Simulation summary

Formula	System	Theory	Remark	Difference in gas-referenced transition-state energy between the covered and clean surfaces (covered − clean) [eV]
surface reaction MoOCl4_ads → MoOCl3_ads + Cl_ads on Mo(110) with 5.3 × 10¹⁴ cm⁻² of preadsorbed Cl	1.12 nm² cell	rev-vdW-DF2	this method missed its lab check on clean surfaces' barriers; the layer rearranges into a higher form than its reference, and a lower one may exist; the clean surface's value is doubtful	1.84
reaction AlH3(N(CH3)3)* → AlH3* + N(CH3)3* on Ir(111) precovered with 11.6 Al per nm²	1.03 nm² cell	RPBE//rev-vdW-DF2	the barrier may be too high, as the path starts above the reactants' lowest state; the saddle has no imaginary mode on a rigid slab; the search may have missed a lower arrangement of the layer; the clean surface's value is doubtful	1.64
the reaction Rh(CH2CHCH2)3* + O* → Rh(CH2CHCH2)2* + CH2CHCH2O* on Rh(111) precovered with 10.2 O per nm²	1.57 nm² cell	RPBE//rev-vdW-DF2	only an estimate, as no saddle converged; the clean surface's cell may differ in width; the clean surface's value is doubtful; it binds differently on the clean surface	2.00
reaction Cu(dmap)2* → Cu(dmap)* + dmap* on Al-terminated θ-CuAl2(001) precovered with 1.1 dmap per nm²	1.83 nm² cell, dmap: 1-dimethylamino-2-propoxide	rev-vdW-DF2	this method missed its lab check on clean surfaces' barriers; the surface itself rearranges; it binds differently on the clean surface	0.45
dissociation of adsorbed O2 into 2 O adatoms on Ru(10-15) with C2H5 preadsorbed at 5.9 nm⁻²	1.35 nm² cell	optB88-vdW//rev-vdW-DF2	the same calculation in rev-vdW-DF2 missed its lab check on clean surfaces' barriers; the layer has a lower arrangement that the search missed; the layer rearranges into a higher form than its reference, and a lower one may exist; the search may have missed a lower arrangement of the layer	0.84
reaction Ni(acac)2* → Ni(acac)* + acac* on Al/Ni-terminated NiAl(110) precovered with 12.2 Al per nm²	1.64 nm² cell, acac: acetylacetonate	rev-vdW-DF2	this method missed its lab check on clean surfaces' barriers; the barrier may be far too high, as the path may not begin at the reactant's lowest pose; the saddle has no imaginary mode on a rigid slab; the saddle is mainly another motion than the bond's breaking; it binds differently on the clean surface; the clean surface's value is doubtful	-1.30
dissociation of adsorbed RuF4 into adsorbed RuF3 and F on the C-covered, Al-terminated RuAl(100) surface (7.4 C nm⁻²)	1.07 nm² cell	RPBE//rev-vdW-DF2	the layer has a lower arrangement that the search missed; the surface itself rearranges; the layer rearranges into a lower form than its reference; the search may have missed a lower arrangement of the layer; further bonds break past the saddle	0.40
the reaction HI* → H* + I* on Si-terminated tetragonal MoSi2(112) precovered with 14.5 O per nm²	1.24 nm² cell	rev-vdW-DF2	this method missed its lab check on clean surfaces' barriers; the layer has a lower arrangement that the search missed; the surface itself rearranges; may include a further rebuilding of the surface; the clean surface's value is doubtful	-0.23